{"formula": "RuCoSi₂", "sg": "P2₁", "case": "(100)-oriented surface, 9.1 Å thick layer", "xc": "DFT-LDA", "remark": "doubtful: it includes the strain energy of another functional's geometry", "E_surf [J/m^2]": 2.77}
{"formula": "Au₁₂InSi", "sg": "R3̄", "xc": "DFT (PBEsol)", "D(E) averaged from about 0.4 eV below to about 0.4 eV above EF [states/eV per atom]": 0.277, "alloy formation enthalpy from the R3̄ parent compounds Au₆Si and Au₆In [meV/atom]": -17.48}
{"formula": "Sc₄MoAl₃", "sg": "I4/mmm", "xc": "PET-MAD-S 1.6 (machine-learned potential)", "bulk elastic modulus [GPa]": 87}
{"formula": "CaIrGa₃", "sg": "I4mm", "case": "(100)-oriented surface, 8.4 Å thick layer", "xc": "DFT (PBEsol)", "E_surf [J/m^2]": 1.03}
{"formula": "ScZn₂Ga₂", "sg": "I4/mmm", "xc": "DFT (PBEsol)", "second-order elastic constant C33 [GPa]": 182.1, "second-order elastic constant C44 [GPa]": 53.71, "Voigt-Reuss-Hill Poisson ratio ν_VRH": 0.265, "longitudinal sound speed in the polycrystalline material [km/s]": 4.999, "polycrystalline transverse sound velocity [km/s]": 2.825, "elastic Debye temperature θD [K]": 367.5}
{"formula": "LaCoSi₃", "sg": "I4mm", "case": "(100)-oriented surface, 8.3 Å thick layer", "xc": "MVS", "D(E) averaged from about 0.2 eV below to about 0.2 eV above EF [states/eV per atom]": 0.498}
{"formula": "Mo₂Ni₁₁PdZn₂", "sg": "I4/mmm", "xc": "PET-OMat-S (machine-learned potential)", "GH [GPa]": 85.31, "VRH Young's modulus [GPa]": 223.0, "highest Γ-point phonon frequency of the simulation cell [cm⁻¹]": 279.4, "alloy formation enthalpy from the P4/mmm parent compounds MoPd₆Zn and MoNi₆Zn [meV/atom]": 40.49, "Voigt-Reuss-Hill Poisson ratio ν_VRH": 0.307, "longitudinal sound speed in the polycrystalline material [km/s]": 5.716}
{"formula": "Hf₃Nb₄C₂N₅", "sg": "Cm", "case": "neutral Hf vacancy defect (v_Hf) (site 2 of 3), cell size N_atoms = 42", "xc": "OFR2", "D(E) averaged from about 0.4 eV below to about 0.4 eV above EF [states/eV per atom]": 0.313}
{"formula": "Ta7Rh6", "sg": "R-3m", "xc": "DFT (PBEsol)", "frequency of the lowest Γ-point optical mode (negative values denote imaginary frequencies) [cm⁻¹]": 57.46}
{"formula": "potassium iodide", "sg": "Fm3̄m", "expt.": "longitudinal speed of sound 2.498 km/s (rock salt, single crystal, 300 K, Hill average of single-crystal constants, ultrasonic pulse), transverse speed of sound 1.375 km/s (rock salt, single crystal, 300 K, Hill average of single-crystal constants, ultrasonic pulse), Debye temperature 132 K (cubic)", "xc": "PET-OMAD-S (machine-learned potential)", "longitudinal sound speed in the polycrystalline material [km/s]": 2.463, "polycrystalline transverse sound velocity [km/s]": 1.300, "elastic Debye temperature θD [K]": 123.5}
{"formula": "Pd₃S₂", "sg": "R32", "case": "(101̄1)-oriented surface, 8.7 Å thick layer", "xc": "optB88-vdW", "remark": "doubtful: it includes the strain energy of another functional's geometry", "E_surf [J/m^2]": 0.80}
{"formula": "Sc₄Ru₇Ge₆", "sg": "Im3̄m", "case": "As-on-Ge substitution (As_Ge), sublattice concentration 1/12", "xc": "DFT-LDA", "remark": "doubtful: it includes the strain energy of another functional's geometry", "ΔE_sub [eV]": -0.54}
{"formula": "SrMg2Rh", "sg": "R3m", "xc": "PET-MAD-S 1.6 (machine-learned potential)", "volume [Å^3/atom]": 26.0}
{"formula": "ZrPt5Sb", "sg": "P4/mmm", "case": "Hf substituting for Zr, 1 in 4", "xc": "r2SCAN meta-GGA", "D(E) averaged from about 0.4 eV below to about 0.4 eV above EF [states/eV per atom]": 0.408}
{"formula": "NbW", "case": "(111) thin film, around 7 Å in thickness", "xc": "AM05", "D(E) averaged from about 0.2 eV below to about 0.2 eV above EF [states/eV per atom]": 1.057}
{"formula": "Mg₁₂AuIn₃", "sg": "P4/mmm", "case": "neutral Au on the Mg site (Au_Mg) (site 2 of 5), 32-atom supercell, elemental reference states", "xc": "r2SCAN meta-GGA", "defect formation energy [eV]": -0.74}